Computed values

CuAlTi2 [No. 123] by N12 -> lowest zone-center optical phonon frequency (negative if imaginary) 173.8 cm⁻¹
ordered Zn0.75Cd0.25S0.25Se0.75 [No. 160] by DFT-HSE06 (remark: doubtful: it includes the strain energy of another functional's geometry) -> formation energy per atom -0.57 eV per atom
ordered Ga0.2In0.8As0.6P0.4 [No. 160], at 3 GPa by DFT-PBEsol (remark: without LO-TO splitting) -> highest Γ-point phonon frequency 337 cm⁻¹
Ni3Pt [No. 166] by MEAM (force field) -> volume 12.2 Å³ per atom
InNaBr4 [No. 82] by DFT-PBEsol -> C11 3.78 GPa, C12 5.01 GPa, C13 3.20 GPa, C33 3.52 GPa, C44 2.23 GPa
Cu3Si2 [No. 12] by WC -> density of states within about 0.2 eV of the Fermi energy 0.258 states/eV per atom
MnAgO2 [No. 12], -1% biaxial strain parallel to (100) by PBEsol+DMFT (remark: not the ground state) -> largest screened d-shell local moment in the paramagnetic phase 3.891 μB, largest equal-time local magnetic moment of any d shell 3.970 μB
ordered Mg0.25Cd0.25Zn0.5S [No. 8], +2.4% biaxial (001) strain at constant perpendicular cell length by PET-OMat-S (machine-learned potential) -> energy difference ΔE with respect to the unstrained lattice 10.34 meV atom⁻¹, mean in-plane stress σ_∥ (positive = tensile) 2.943 GPa